Computed values

| Crystal | Functional | Remark | Result |
|---|---|---|---|
| amorphous tungsten-copper-aluminum (59 at.% W, 29 at.% Cu and 12 at.% Al) | r2SCAN | a learned potential made the glass; some cells are partly ordered | c_v (harmonic, 500 K) 0.187 kJ/(kg K); c_v (harmonic, 600 K) 0.189 kJ/(kg K) |
| melt-quenched amorphous La-Sr-Zr-O (cation ratio La:Sr:Zr = 40:36:24) | r2SCAN+rVV10 | a learned potential made the glass | c_v (harmonic, 500 K) 0.430 kJ/(kg K); c_v (harmonic, 600 K) 0.439 kJ/(kg K) |
| melt-quenched amorphous antimony-tellurium-selenium-sulfur (14 at.% Sb, 13 at.% Te, 64 at.% Se and 9 at.% S) | r2SCAN+rVV10 | a learned potential made the glass | c_v (harmonic, 100 K) 0.213 kJ/(kg K); c_v (harmonic, 150 K) 0.246 kJ/(kg K); c_v (harmonic, 200 K) 0.261 kJ/(kg K); c_v (harmonic, 250 K) 0.269 kJ/(kg K); c_v (harmonic, 300 K) 0.274 kJ/(kg K); c_v (harmonic, 400 K) 0.279 kJ/(kg K) |
| amorphous Fe80B8Si7P5 | r2SCAN | a learned potential made the glass | c_v (harmonic, 500 K) 0.483 kJ/(kg K); c_v (harmonic, 600 K) 0.490 kJ/(kg K) |
| amorphous Ge2Sb2Se5 | r2SCAN+rVV10 | a learned potential made the glass | c_v (harmonic, 100 K) 0.207 kJ/(kg K); c_v (harmonic, 150 K) 0.243 kJ/(kg K); c_v (harmonic, 200 K) 0.260 kJ/(kg K); c_v (harmonic, 250 K) 0.269 kJ/(kg K); c_v (harmonic, 300 K) 0.274 kJ/(kg K); c_v (harmonic, 400 K) 0.279 kJ/(kg K) |
| melt-quenched amorphous (Al0.77La0.23)2O3 | r2SCAN+rVV10 | a learned potential made the glass | c_v (harmonic, 100 K) 0.200 kJ/(kg K); c_v (harmonic, 150 K) 0.318 kJ/(kg K); c_v (harmonic, 200 K) 0.417 kJ/(kg K); c_v (harmonic, 250 K) 0.496 kJ/(kg K); c_v (harmonic, 300 K) 0.559 kJ/(kg K); c_v (harmonic, 400 K) 0.643 kJ/(kg K) |
| amorphous cobalt-iron-yttrium (79 at.% Co, 11 at.% Fe and 10 at.% Y) | r2SCAN | a learned potential made the glass | c_v (harmonic, 100 K) 0.238 kJ/(kg K); c_v (harmonic, 150 K) 0.311 kJ/(kg K); c_v (harmonic, 200 K) 0.347 kJ/(kg K); c_v (harmonic, 250 K) 0.366 kJ/(kg K); c_v (harmonic, 300 K) 0.377 kJ/(kg K); c_v (harmonic, 400 K) 0.389 kJ/(kg K) |
| melt-quenched amorphous IZO (In:Zn = 76:24) | r2SCAN+rVV10 | a learned potential made the glass | c_v (harmonic, 500 K) 0.435 kJ/(kg K); c_v (harmonic, 600 K) 0.446 kJ/(kg K) |